Task: estimate the PBEsol result for Cu2AlBS4 (I-4) (+1.6% biaxial strain in the (001) plane).
Answer: cell volume per atom 16.1 A^3/atom